First-principles data

TiN (100), bare, MoCl5 adsorbed on a full inhibitor layer of butylamine (bound by BuNH2 → C4H10N* + ½ H2; 5.6 per nm²), less one molecule per cell,, cell footprint 1.78 nm², gas pressure set to 10 Pa; transition-state theory on rev-vdW-DF2//r2SCAN+rVV10 (remark: not checked against measurements; with estimated vibrations); log10 of the equilibrium fractional coverage by the intact molecule, ignoring reactions (400 °C) 0.0
amorphous SiO2 dried to 1.4 free OH per nm², with strained Si atoms exposed, methoxo(methyl)bis(methylcyclopentadienyl)hafnium adsorbed, cell footprint 1.45 nm², gas pressure set to 10 Pa; transition-state theory on rev-vdW-DF2//r2SCAN+rVV10 (remark: not checked against measurements; one patch of a glass that a learned potential made; the slab has a lower form); log10 of the equilibrium fractional coverage by the intact molecule, ignoring reactions (250 °C) -1.9
adsorbate-free amorphous HfO2, HfCl4 adsorbed on a full inhibitor layer of aniline (bound by aniline → C6H6N* + H*; 1.7 per nm²), less one molecule per cell,, cell footprint 1.19 nm², gas pressure set to 10 Pa; transition-state theory on rev-vdW-DF2//r2SCAN+rVV10 (remark: not checked against measurements; one patch of a glass that a learned potential made; the reference layer relaxed to a lower form; with estimated vibrations); log10 of the equilibrium fractional coverage by the intact molecule, ignoring reactions (250 °C) 0.0
pristine Cu(111), RuO4 adsorbed on a full inhibitor layer of isopropanol (bound by iPrOH → C3H7O* + ½ H2; 3.4 per nm²), cell footprint 1.48 nm², gas pressure set to 10 Pa; transition-state theory on rev-vdW-DF2//r2SCAN+rVV10 (remark: not checked against measurements; the inhibitors move aside, over an unknown barrier; with estimated vibrations); log10 of the equilibrium fractional coverage by the intact molecule, ignoring reactions (250 °C) 0.0